β-Ga2O3 (C2/m) with P on 8.33% of the Ga sites (3.2×10²¹ cm⁻³), periodic array of neutral dopants, site beside 4 O, at the undoped r2SCAN lattice, site symmetry m; DFT-r2SCAN (remark: not checked against measurements; another form is close in energy, and other methods may prefer it); lattice strain along a if the cell were freed: 1.303 %; lattice strain along b if the cell were freed: -0.838 %; lattice strain normal to a and b if the cell were freed: 0.215 %; linear lattice strain per dopant density: 0.71 Å³; computed change in the band gap from the dopants' lattice strain alone: -0.060 eV